Task: estimate the DFT-HSE06 result for RbCN in Pmmn.
Answer: density 2.297 g/cm³, mean distance to the nearest neighbour 1.790 Å, lattice constant a 4.509 Å, lattice constant b 6.506 Å, lattice constant c 5.494 Å and mean distance from the Rb site to its 8 nearest neighbours 3.216 Å
In experiments on RbCN (cubic, Fm-3m), the density is 2.32 g/cm³.

Q: What does PET-OMat-S (machine-learned potential) give for Y2Sc2InN5 (yttrium scandium indium nitride) in No. 71?
A: The bulk modulus is 163 GPa.

Q: What does r2SCAN-L give for Mo2IrSi3 (molybdenum iridium silicide) in No. 123?
A: The volume is 14 Å³ per atom.

Q: What does DFT-HSE06 give for intermetallic ZrRuAuZn in No. 47 (remark: without LO-TO splitting)?
A: The highest zone-center phonon frequency is 214 cm⁻¹.